First-principles data

Crystal  Symmetry  Case  Method  Result
tetragonal ordered BeTe$_{0.5}$Se$_{0.5}$  I-42d  -  r²SCAN  shear modulus 49 GPa; Young's modulus 119 GPa
hexagonal CrMoN$_2$  P6$_3$/mmc  -  r²SCAN  volume per atom 10 Å^3/atom
YBiSeS2  R3m  -  rev-vdW-DF2  ΔE$_f$ -1.3 eV atom⁻¹
trigonal HfS$_2$  P-3m1  neutral S-site vacancy (V$_{S}$)  r2SCAN with the RPA's correction  RPA-corrected E$_f$(V_S) 4.26 eV